Computed values

Compound	System	Method	Average Nb-O bond distance [Å]	Mean bridged Nb···Nb interatomic distance [Å]	Smallest intermolecular C–H separation [Å]	Smallest intermolecular H–H separation [Å]	Smallest intermolecular C–C separation [Å]
solid Nb2(OiPr)8(OMe)2	molecular lattice, sp. gr. P-1, primitive-cell Z = 1, hypothetical packing borrowed from the Ta congener	rev-vdW-DF2	1.999	3.501	2.82	2.26	3.73